{"compound": "rhombohedral Se2 Te1", "space_group": "R-3m", "system": "sheet, 5 monolayers", "method": "optPBE-vdW", "calculated smallest direct gap [eV]": 0.374}